r2SCAN+rVV10 run on low-k organosilicate glass (SiCOH) with a 2:3 CH3:Si ratio (Si27C18O45H54 supercell), reaction Si-O + HBr → Si-Br + H-O of one molecule with one Si-O bond, at the saddle point for cleaving one typical 1.62 Å bond of a 150° Si–O–Si bridge, attacked Si center with 3 O and 1 C ligands, leaving O linked to 2 Si (remark: the glass is a bond-switching model) finished: net Bader charge of the silicon atom under attack = 2.98 e, AIM charge on the departing oxygen atom = -1.44 e, Bader charge on the Br atom of the molecule = -0.68 e, Bader charge on the transferred H atom = 0.64 e
r2SCAN+rVV10 run on amorphous SiN:H network in which H makes up 20% of the atoms (Si44N62H26 cell), reaction Si-H + H2S → Si-SH + H2 of one molecule with one Si-H bond, at one 1.48 Å bond picked for a low product, with the attacked Si bonded to 1 H and 3 N, and the leaving H to 1 Si, in the product (remark: the glass is a bond-switching model) finished: net Bader charge of the silicon atom under attack = 2.96 e, Bader charge on the S atom of the molecule = -0.69 e
r2SCAN+rVV10 run on hydrogenated amorphous silicon carbonitride (SiCN:H) with 39% H (modelled as Si36N22C28H54), reaction Si-H + HBr → Si-Br + H2 of one molecule with one Si-H bond, at one 1.5 Å bond picked as typical, with the attacked Si bonded to 1 H, 1 N and 2 C, and the leaving H to 1 Si, before the molecule comes (remark: the glass is a bond-switching model) finished: net Bader charge of the silicon atom under attack = 2.77 e, AIM charge on the departing hydrogen atom = -0.67 e
r2SCAN+rVV10 run on amorphous SiO2 with one OH group per six Si atoms (Si36O75H6 model), reaction Si-OH + HCl → Si-Cl + H2O of one molecule with one Si-OH bond, at one 1.62 Å bond picked as typical, with the attacked Si bonded to 4 O, and the leaving O to 1 H and 1 Si at an angle of 115° to the bond, before the molecule comes (remark: the glass is a bond-switching model) finished: net Bader charge of the silicon atom under attack = 3.26 e, AIM charge on the departing oxygen atom = -1.46 e
r2SCAN+rVV10 run on Si22C22O33H66 supercell representing low-k OSG (SiCOH) with one terminal methyl per Si, reaction Si-O + NH3 → Si-NH2 + H-O of one molecule with one Si-O bond, at one 1.65 Å bond picked for a low transition state and for a low product, with the attacked Si bonded to 3 O and 1 C, and the leaving O to 2 Si at an angle of 128° to the bond, at the transition state (remark: the glass is a bond-switching model) finished: net Bader charge of the silicon atom under attack = 3.12 e, AIM charge on the departing oxygen atom = -1.56 e, Bader charge on the N atom of the molecule = -1.49 e, Bader charge on the transferred H atom = 0.56 e
r2SCAN+rVV10 run on H12Si108 model of a-Si:H with 10% H, reaction Si-Si + H2 → Si-H + H-Si of one molecule with one Si-Si bond, at one 2.36 Å bond picked as typical, with the attacked Si bonded to 4 Si, and the leaving Si to 4 Si at angles of 88°, 102° and 111° to the bond, with the molecule beside it, before it reacts (remark: a learned potential made the glass) finished: net Bader charge of the silicon atom under attack = -0.01 e, AIM charge on the departing silicon atom = 0.04 e, q_Bader(attacking H of the molecule) = -0.01 e, Bader charge on the transferred H atom = -0.06 e
r2SCAN+rVV10 run on H-containing amorphous SiOCN (11 at.% H, simulated as Si40O40N18C10H14), reaction Si-O + HF → Si-F + H-O of one molecule with one Si-O bond, at one 1.64 Å bond picked for a low product, with the attacked Si bonded to 3 O and 1 C, and the leaving O to 2 Si at an angle of 144° to the bond, before the molecule comes (remark: the glass is a bond-switching model) finished: net Bader charge of the silicon atom under attack = 3.09 e, AIM charge on the departing oxygen atom = -1.63 e
r2SCAN+rVV10 run on silicon-rich hydrogenated amorphous silicon nitride (SiN:H) with 13% H (modelled as Si52N56H16), reaction Si-H + H2O → Si-OH + H2 of one molecule with one Si-H bond, at one 1.49 Å bond picked as typical, with the attacked Si bonded to 1 H, 1 N and 2 Si, and the leaving H to 1 Si, before the molecule comes (remark: the glass is a bond-switching model) finished: net Bader charge of the silicon atom under attack = 1.41 e, AIM charge on the departing hydrogen atom = -0.66 e
r2SCAN+rVV10 run on Si28B6P4O75 model of BPSG with three B and two P for every 14 Si, reaction Si-O + NH3 → Si-NH2 + H-O of one molecule with one Si-O bond, in the reactant complex for cleavage of one typical Si–O bond (length 1.61 Å, Si–O–Si angle 150°, Si center bound to 4 O, departing O to 2 Si) (remark: the glass is a bond-switching model; other bonds change too) finished: net Bader charge of the silicon atom under attack = 3.27 e, AIM charge on the departing oxygen atom = -1.63 e, Bader charge on the N atom of the molecule = -1.37 e, Bader charge on the transferred H atom = 0.48 e
r2SCAN+rVV10 run on H-containing amorphous SiBCN (8 at.% H, simulated as Si28B24N54C8H10), reaction Si-N + HF → Si-F + H-N of one molecule with one Si-N bond, at one 1.8 Å bond picked for a low transition state, with the attacked Si bonded to 3 N and 1 C, and the leaving N to 3 Si at angles of 100° and 107° to the bond, in the product (remark: the glass is a bond-switching model; the attacked bond doesn't fully break) finished: net Bader charge of the silicon atom under attack = 3.02 e, AIM charge on the departing nitrogen atom = -1.97 e, Bader charge on the F atom of the molecule = -0.87 e, Bader charge on the transferred H atom = 0.46 e
r2SCAN+rVV10 run on phosphosilicate glass with one P to eight Si (modelled as Si32P4O74), reaction Si-O + H2O → Si-OH + H-O of one molecule with one Si-O bond, at one 1.62 Å bond picked for a low transition state, with the attacked Si bonded to 4 O, and the leaving O to 2 Si at an angle of 132° to the bond, in the product (remark: the glass is a bond-switching model) finished: net Bader charge of the silicon atom under attack = 3.26 e, AIM charge on the departing oxygen atom = -1.47 e, Bader charge on the O atom of the molecule = -1.47 e, Bader charge on the transferred H atom = 0.68 e
r2SCAN+rVV10 run on Si32C16O48H32 model of organosilicate glass (SiCOH) in which one bridge in four is CH2, reaction Si-O + HF → Si-F + H-O of one molecule with one Si-O bond, encounter complex before reaction at one bond chosen for a low-lying saddle point, originally 1.62 Å long, with target Si attached to 3 O and 1 C and departing O to 2 Si at 127° relative to the bond (remark: the glass is a bond-switching model) finished: net Bader charge of the silicon atom under attack = 3.14 e, AIM charge on the departing oxygen atom = -1.64 e, Bader charge on the F atom of the molecule = -0.79 e, Bader charge on the transferred H atom = 0.75 e
r2SCAN+rVV10 run on non-crystalline silicon oxycarbide containing 9 atom % C but no H (simulation cell Si42C10O64), reaction Si-O + HCl → Si-Cl + H-O of one molecule with one Si-O bond, at one 1.68 Å bond picked for a low product, with the attacked Si bonded to 3 O and 1 C, and the leaving O to 2 Si at an angle of 125° to the bond, in the product (remark: the glass is a bond-switching model) finished: net Bader charge of the silicon atom under attack = 3.04 e, AIM charge on the departing oxygen atom = -1.46 e, Bader charge on the Cl atom of the molecule = -0.73 e, Bader charge on the transferred H atom = 0.64 e
r2SCAN+rVV10 run on amorphous Si44O66 (SiOₓ, x = 1.5), reaction Si-Si + NH3 → Si-NH2 + H-Si of one molecule with one Si-Si bond, at one 2.36 Å bond picked for a low product, with the attacked Si bonded to 2 O and 2 Si, and the leaving Si to 2 O and 2 Si at angles of 97°, 115° and 117° to the bond, at the transition state (remark: the glass is a bond-switching model; other bonds change too) finished: net Bader charge of the silicon atom under attack = 2.40 e, AIM charge on the departing silicon atom = 1.36 e, Bader charge on the N atom of the molecule = -1.44 e, Bader charge on the transferred H atom = 0.02 e
r2SCAN+rVV10 run on amorphous SiCN:H dielectric whose H atomic fraction is 21% (represented by Si46N32C26H28), reaction Si-H + H2O → Si-OH + H2 of one molecule with one Si-H bond, at one 1.49 Å bond picked for a low transition state and for a low product, with the attacked Si bonded to 1 H and 3 N, and the leaving H to 1 Si, at the transition state (remark: the glass is a bond-switching model) finished: net Bader charge of the silicon atom under attack = 3.06 e, AIM charge on the departing hydrogen atom = -0.59 e, Bader charge on the O atom of the molecule = -1.37 e, Bader charge on the transferred H atom = 0.53 e
r2SCAN+rVV10 run on hydrogenated amorphous silicon carbide (SiC:H) with 42% H (modelled as Si40C44H60), reaction Si-Si + HF → Si-F + H-Si of one molecule with one Si-Si bond, at one 2.49 Å bond picked for a low product, with the attacked Si bonded to 1 H, 2 C and 1 Si, and the leaving Si to 3 C and 1 Si at angles of 98°, 107° and 135° to the bond, at the transition state (remark: the glass is a bond-switching model) finished: net Bader charge of the silicon atom under attack = 2.40 e, AIM charge on the departing silicon atom = 1.79 e, Bader charge on the F atom of the molecule = -0.76 e, Bader charge on the transferred H atom = 0.41 e
r2SCAN+rVV10 run on carbon-doped oxide (SiCOH) with one CH3 for every three Si (amorphous Si30C10O55H30 model), reaction Si-O + HF → Si-F + H-O of one molecule with one Si-O bond, pristine network before the molecule arrives, at one representative 1.6 Å bond from the attacked Si in its SiO4 unit to the leaving O, which bridges 2 Si at 164° (remark: the glass is a bond-switching model) finished: net Bader charge of the silicon atom under attack = 3.28 e, AIM charge on the departing oxygen atom = -1.64 e
r2SCAN+rVV10 run on Hf2Si2O5N2 with an amorphous structure, reaction Si-O + H2O → Si-OH + H-O of one molecule with one Si-O bond, at one 1.64 Å bond picked for a low transition state, with the attacked Si bonded to 3 O and 1 N, and the leaving O to 1 Si and 2 Hf at angles of 90° and 138° to the bond, with the molecule beside it, before it reacts (remark: a learned potential made the glass; other bonds change too) finished: net Bader charge of the silicon atom under attack = 3.18 e, AIM charge on the departing oxygen atom = -1.53 e, Bader charge on the O atom of the molecule = -1.38 e, Bader charge on the transferred H atom = 0.65 e
r2SCAN+rVV10 run on borosilicate glass with four B to 15 Si (modelled as Si30B8O72), reaction Si-O + H2O → Si-OH + H-O of one molecule with one Si-O bond, at one 1.62 Å bond picked as typical, with the attacked Si bonded to 4 O, and the leaving O to 2 Si at an angle of 136° to the bond, at the transition state (remark: the glass is a bond-switching model; the highest of 2 saddles) finished: net Bader charge of the silicon atom under attack = 3.26 e, AIM charge on the departing oxygen atom = -1.47 e, Bader charge on the O atom of the molecule = -1.42 e, Bader charge on the transferred H atom = 0.66 e
r2SCAN+rVV10 run on MgSiO3 with an amorphous structure, reaction Si-O + H2O → Si-OH + H-O of one molecule with one Si-O bond, at one 1.62 Å bond picked as typical, with the attacked Si bonded to 4 O, and the leaving O to 1 Si and 2 Mg at angles of 98° and 130° to the bond, before the molecule comes (remark: a learned potential made the glass) finished: net Bader charge of the silicon atom under attack = 3.22 e, AIM charge on the departing oxygen atom = -1.63 e
r2SCAN+rVV10 run on densified vitreous SiO2, reaction Si-O + H2O → Si-OH + H-O of one molecule with one Si-O bond, before the molecule arrives, at one 1.65 Å bond selected for its low-energy transition state, attacked Si coordinated to 4 O, leaving O to 2 Si at 123° to that bond (remark: the glass is a bond-switching model) finished: net Bader charge of the silicon atom under attack = 3.26 e, AIM charge on the departing oxygen atom = -1.62 e
r2SCAN+rVV10 run on Zn2SiO4 with an amorphous structure, reaction Si-O + H2O → Si-OH + H-O of one molecule with one Si-O bond, at one 1.6 Å bond picked for a low transition state, with the attacked Si bonded to 4 O, and the leaving O to 1 Si and 1 Zn at an angle of 109° to the bond, in the product (remark: a learned potential made the glass; other bonds change too) finished: net Bader charge of the silicon atom under attack = 3.23 e, AIM charge on the departing oxygen atom = -1.29 e, Bader charge on the O atom of the molecule = -1.46 e, Bader charge on the transferred H atom = 0.64 e
r2SCAN+rVV10 run on amorphous Si4O5N2, reaction Si-N + NH3 → Si-NH2 + H-N of one molecule with one Si-N bond, at one 1.76 Å bond picked as typical, with the attacked Si bonded to 3 O and 1 N, and the leaving N to 3 Si at angles of 111° and 119° to the bond, at the transition state (remark: a learned potential made the glass; a higher saddle may lie on the way) finished: net Bader charge of the silicon atom under attack = 3.19 e, AIM charge on the departing nitrogen atom = -2.12 e, Bader charge on the N atom of the molecule = -1.48 e, Bader charge on the transferred H atom = 0.51 e